When a surface Hf atom (bonded to 7 O, and to O of the adsorbate; 2.5 Å below the adsorbate-free surface's top heavy atom) beside intact adsorbed Si(OEt)4 on amorphous HfO₂ bearing 6.7 OH groups per square nanometer (adsorbed at an areal density of 0.84/nm²) is calculated with PBEsol ΔSCF on r2SCAN+rVV10 geometries (remark: its lab check passed, but had no case like this; one small patch, and a learned potential made the glass; a bond of the surface opens; less sure for a transition metal in a compound), the hafnium 4f7/2 core-electron binding energy shift (ΔCEBE) from the same level in the substrate is 0.50 eV.